* (100)-oriented ZrIrP surface (Pnma), 9.7 Å film: r2SCAN+SOC average DOS within approximately ±0.2 eV of the Fermi level 0.351 states/eV per atom
* ordered ZrS$_{1.5}$Se$_{0.5}$ (Pmn2$_{1}$): r²SCAN (remark: doubtful: it includes the strain energy of another functional's geometry) formation energy -1.76 eV/atom
* Zr$_{3}$MnAl$_{3}$Si$_{2}$ (P$\bar{6}$2m), neutral Mn on the Si site (MnSi), 27-atom cell: r²SCAN mean outward NN displacement Δr around the defect -0.089 Å, maximum host-atom displacement 0.128 Å
* (010)-oriented VHf$_{2}$NbC$_{4}$ surface (C2/m), 6.3 Å film: PBEsol mean NN distance 2.042 Å, vertical distance between the film's topmost and bottommost nuclei 4.663 Å, closest atom–atom distance 1.922 Å
* hafnium monosulfide (HfS) (I4$_{1}$md), (110)-oriented surface, 13.1 Å film: HISS electron affinity (EA) 2.54 eV
* (100)-oriented FrAgF$_{5}$ surface (C2/m), 4.4 Å film: HISS average DOS within approximately ±0.2 eV of the Fermi level 0.059 states/eV per atom
* PtAsN (P2$_{1}$3): PBEsol crystallographic density D$_{x}$ 11.88 g/cc, mean NN distance 1.981 Å, unit-cell parameter a 5.415 Å, mean nearest-neighbour distance of N 1.866 Å, mean nearest-neighbour distance of As 1.866 Å
* CoAsO$_{4}$ (C2/m), two-dimensional (2D) nanosheet, 1 layer: rVV10 average electron effective mass 0.89 m_0